Computed values

Formula  System  Theory  Shortest bond from adsorbate N to surface Ir [Å]
atomic N coadsorbed with 2.9 preadsorbed CH2CHCH2 per nm² on Ir(111)  1.03 nm² cell  rev-vdW-DF2  1.96